DFT results

[LAK] Re3Fe3Pd2 (Amm2): calculated band-gap energy = 0.00 eV
[PBEsol] Ti2SiGe (Pmma): volume = 16.9 Å³ per atom